DFT results

Rh4MgGe6 [I-42m] by HSE06 -> computed band gap 0.00 eV
MgCd3S3Se [P1], Cu substituting for Cd (next to 3 S and 1 Se), 1 in 12 by r²SCAN+rVV10 -> net spin magnetisation per cell 1 Bohr magnetons, maximum atom-resolved spin moment 0.402 Bohr magnetons
VNbTi [P4/nmm], (110) surface plane, 8.9 Å slab by HSE06 -> workfunction 4.68 eV
Hf3S2SeTe3 [P31m], two-dimensional crystal, 2-layer stack by optB88-vdW (remark: doubtful) -> E_vac − E_VBM 4.87 eV
In8Al4P6Sb5As [Cm] by r2SCAN -> mixing enthalpy with respect to P3m1 In4Al2P3As3 and P3m1 In4Al2P3Sb3 5.650 meV per atom
MgBiO3 [R-3], (11-20) surface, 8.4 Å film by r2SCAN -> E_vac − E_VBM 6.20 eV
Cu5Ag2 [I4/mmm], (101) surface plane, 8.2 Å slab by r2SCAN -> average nearest-neighbor distance 2.484 Å, slab thickness between the outermost nuclei 7.397 Å, minimum nearest-neighbour distance 2.382 Å
Pd4HfMg3 [P4/mmm], (110) surface plane, 4.6 Å slab by WC (remark: doubtful: it includes the strain energy of another functional's geometry) -> E_surf 1.40 J/m^2
B-V2O5 [C2/c], Pb substituting for V, 1 in 8 by PBEsol -> energy of substitution 7.25 eV
Sr2Nb2O7 (strontium pyroniobate) [C2/m], (110) surface plane, 16.9 Å slab by HSE03 -> computed Eg (direct) 5.312 eV [measured: bulk Sr2Nb2O7 (layered perovskite, Cmc21): band gap = 3.9 eV]
Bi2Ba4O [I4mm], (100) surface plane, 10.4 Å slab by r2SCAN -> E_vac − E_VBM 2.28 eV
VTe2H [R3m] by rVV10 -> direction-averaged hole mass mh (harmonic mean) 0.468 m₀, modulus of rigidity (Hill average) 21.31 GPa, Hill-averaged Young's modulus 54.84 GPa, elastic stiffness constant C11 121.5 GPa, elastic stiffness constant C12 47.89 GPa
BiSn7Ni6 [Pm], Pb on the Sn site (site 5 of 7), substitution level 1/14 by LDA -> DOS near EF (about ±0.4 eV) 0.478 states/eV per atom
InZnCsP2 [C2/m] by r²SCAN+D3(BJ)-ATM -> direction-averaged hole mass mh (harmonic mean) 0.701 m₀
B7N5P2 [R3m], Si on the P site (site 2 of 2), 12.5% Si doping by r2SCAN (remark: doubtful: the k-mesh, or the interpolation on it, may be too coarse) -> DOS near EF (about ±0.4 eV) 0.069 states/eV per atom
GaInO2 [R-3m], (11-20) surface plane, 9.0 Å slab by r²SCAN+D3(BJ)-ATM -> E_vac − E_VBM 4.28 eV